Simulation summary

[BEEF-vdW] LuH2S2Cl (P21/m): enthalpy of formation = -1.1 eV atom⁻¹